Calculated properties

crystal & case & functional & remark & log10 of the site-normalized net reaction rate in s⁻¹ at 150 °C, with competing channels neglected & log10 of the site-normalized net reaction rate in s⁻¹ at 250 °C, with competing channels neglected & log10 of the site-normalized net reaction rate in s⁻¹ at 350 °C, with competing channels neglected \\
\hline
clean, unfunctionalized surface of amorphous Al$_2$O$_3$ & reaction Ru(tmm)(CO)3 → Ru(tmm)(CO)2* + CO (Ru(tmm)(CO)3 = tricarbonyl(trimethylenemethane)ruthenium) at a full inhibitor layer of aniline (bound by aniline → C6H6N* + H*; 2.7 per nm²), 1.11 nm² slab cell, gas phase at 10 Pa & transition-state theory on optB88-vdW//r2SCAN+rVV10 & not checked against measurements; an unconfirmed saddle; one patch of a glass that a learned potential made; with estimated vibrations & -17.2 & -13.6 & -11.3 \\
O-precovered Mo(110) (θ = 0.5 ML, threefold hollows, 2×1 structure) & reaction [C4H9S]* + Ru(tmm)(CO)3 → [C4H9S]Ru(tmm)(CO)2* + CO (Ru(tmm)(CO)3 = tricarbonyl(trimethylenemethane)ruthenium) at a full inhibitor layer of butanethiol (bound by BuSH → C4H9S* + ½ H2; 5.0 per nm²), 1.82 nm² slab cell, gas phase at 10 Pa & transition-state theory on rev-vdW-DF2//r2SCAN+rVV10 & not checked against measurements; from a constrained structure, not a true saddle; the final products' energy is unknown; with estimated vibrations & -37.0 & -30.2 & -25.5 \\